GaAlTe3 in Cc
functional: TASK
theoretical energy difference ΔE_g between the smallest direct and fundamental band gaps in TASK: 0.29 eV

BaAs2 in Pc, no. 7
functional: TASK
theoretical energy difference ΔE_g between the smallest direct and fundamental band gaps in TASK: 0.00 eV

Rb2Zn3O4 in C2/c
functional: TASK
theoretical energy difference ΔE_g between the smallest direct and fundamental band gaps in TASK: 0.00 eV

α-silver gallium oxide in R-3m, no. 166
functional: TASK
theoretical energy difference ΔE_g between the smallest direct and fundamental band gaps in TASK: 1.22 eV